When an ordered monolayer of the alkyne C10H18 (R-C≡CH → RCC* + ½ H2, R = octyl) on bare RuAl(110) (3.19 molecules per nm², 2 per cell) is calculated with optB88-vdW on rev-vdW-DF2 geometries (remark: this kind of calculation missed its lab check; r2SCAN+rVV10's magnetism here may be an artefact; such changes were mostly too negative; noisy by about 0.05 eV), the work function difference (coated minus uncoated) is -1.02 eV. When an ordered monolayer of the thiol C11H24S (R-SH → RS* + ½ H2, R = undecyl) on bare NiAl(110) (3.46 molecules per nm², 2 per cell) is calculated with BEEF-vdW on rev-vdW-DF2 geometries (remark: this kind of calculation missed its lab check; such changes were mostly too negative), the work function difference (coated minus uncoated) is -0.98 eV.